Simulation summary

Q: What does transition-state theory on rev-vdW-DF2//r²SCAN+rVV10 give for Mo(CO)6 adsorbed on a full inhibitor layer of butylamine (bound by BuNH2 → C4H11N*; 1.7 per nm²) on a-Si3N4 surface bearing 4.3 NH2 groups and 4.3 NH groups per nm² (surface cell area 1.16 nm²) (remark: not checked against measurements; one patch of a glass that a learned potential made; the slab has a lower form; with estimated vibrations)?
A: The Arrhenius activation energy of molecular desorption (250 °C) is 0.36 eV, the log10 of the rate constant of molecular desorption in s⁻¹ (150 °C) is 12.1 and the log10 of the rate constant of molecular desorption in s⁻¹ (250 °C) is 12.9.

Task: estimate the transition-state theory on r²SCAN+rVV10 result for RuO4 adsorbed on Si-CH3-terminated amorphous SiO2 (4.1 groups per nm²) (surface cell area 1.45 nm²) (remark: not checked against measurements; a lower, reacted state exists; one patch of a glass that a learned potential made; the slab may have a lower form).
Answer: Arrhenius activation energy of molecular desorption (250 °C) 0.44 eV, log10 of the prefactor of molecular desorption in s⁻¹ (250 °C) 15.2, log10 of the rate constant of molecular desorption in s⁻¹ (150 °C) 10.0, log10 of the rate constant of molecular desorption in s⁻¹ (250 °C) 11.0, log10 of the rate constant of molecular desorption in s⁻¹ (350 °C) 11.7 and log10 of the rate constant of molecular desorption in s⁻¹ (450 °C) 12.1

Q: What does transition-state theory on r²SCAN+rVV10 give for Mo(CO)6 adsorbed on a full inhibitor layer of butylphosphonic acid (bound by BuPO3H2 + OH* → PC4H10O3* + H2O; 5.4 per nm²), less one molecule per cell, on a-Al2O3 (7.2 OH/nm²) (surface cell area 1.11 nm²) (remark: not checked against measurements; one patch of a glass that a learned potential made; the reference layer relaxed to a lower form; the slab has a lower form; with estimated vibrations)?
A: The Arrhenius activation energy of molecular desorption (250 °C) is 0.50 eV, the log10 of the prefactor of molecular desorption in s⁻¹ (250 °C) is 16.4, the log10 of the rate constant of molecular desorption in s⁻¹ (150 °C) is 10.4, the log10 of the rate constant of molecular desorption in s⁻¹ (250 °C) is 11.6 and the log10 of the rate constant of molecular desorption in s⁻¹ (350 °C) is 12.3.

Q: What does transition-state theory on optB88-vdW//r²SCAN+rVV10 give for tetraisopropoxohafnium adsorbed on a full inhibitor layer of aniline (bound by aniline → C6H6N* + ½ H2; 2.0 per nm²), less one molecule per cell, on bare W(110) (1.48 nm² cell) (remark: not checked against measurements; with estimated vibrations)?
A: The Arrhenius activation energy of molecular desorption (250 °C) is 3.09 eV, the log10 of the rate constant of molecular desorption in s⁻¹ (150 °C) is -14.2, the log10 of the rate constant of molecular desorption in s⁻¹ (250 °C) is -7.1 and the log10 of the rate constant of molecular desorption in s⁻¹ (350 °C) is -2.4.

Task: estimate the transition-state theory on r²SCAN+rVV10 result for (cyclopentadienyl)trimethoxohafnium adsorbed on a-HfO2 (6.7 OH/nm²) (surface cell area 1.19 nm²) (remark: not checked against measurements; one patch of a glass that a learned potential made).
Answer: Arrhenius activation energy of molecular desorption (250 °C) 2.78 eV, log10 of the prefactor of molecular desorption in s⁻¹ (250 °C) 24.8, log10 of the rate constant of molecular desorption in s⁻¹ (150 °C) -8.3, log10 of the rate constant of molecular desorption in s⁻¹ (250 °C) -2.0, log10 of the rate constant of molecular desorption in s⁻¹ (350 °C) 2.3 and log10 of the rate constant of molecular desorption in s⁻¹ (450 °C) 5.4

Q: What does transition-state theory on r²SCAN+rVV10 give for dicarbonyl(methylcyclopentadienyl)(nitrosyl)molybdenum adsorbed on a full inhibitor layer of acetylacetone (enol) (bound by Hacac → C5H7O2* + ½ H2; 3.3 per nm²), less one molecule per cell, on clean Mo(110) (surface cell area 1.54 nm²) (remark: not checked against measurements; with estimated vibrations)?
A: The Arrhenius activation energy of molecular desorption (250 °C) is 1.01 eV, the log10 of the prefactor of molecular desorption in s⁻¹ (250 °C) is 21.4, the log10 of the rate constant of molecular desorption in s⁻¹ (150 °C) is 9.3 and the log10 of the rate constant of molecular desorption in s⁻¹ (250 °C) is 11.6.

Task: estimate the transition-state theory on rev-vdW-DF2//r²SCAN+rVV10 result for pentakis(dimethylamido)tantalum adsorbed on a full inhibitor layer of acetylacetone (enol) (bound by Hacac → C5H7O2* + ½ H2; 2.5 per nm²) on clean Ru(0001) (surface cell area 1.57 nm²) (remark: not checked against measurements; with estimated vibrations).
Answer: Arrhenius activation energy of molecular desorption (250 °C) 0.79 eV, log10 of the rate constant of molecular desorption in s⁻¹ (150 °C) 10.2 and log10 of the rate constant of molecular desorption in s⁻¹ (250 °C) 12.0

Q: What does transition-state theory on r²SCAN+rVV10 give for 3-hexyne adsorbed on hydroxylated monoclinic ZrO2(-111) with 4.5 bridging OH nm⁻² (surface cell area 1.33 nm²) (remark: not checked against measurements)?
A: The Arrhenius activation energy of molecular desorption (250 °C) is 0.71 eV, the log10 of the prefactor of molecular desorption in s⁻¹ (250 °C) is 17.1, the log10 of the rate constant of molecular desorption in s⁻¹ (150 °C) is 8.6, the log10 of the rate constant of molecular desorption in s⁻¹ (250 °C) is 10.2, the log10 of the rate constant of molecular desorption in s⁻¹ (350 °C) is 11.3 and the log10 of the rate constant of molecular desorption in s⁻¹ (450 °C) is 12.1.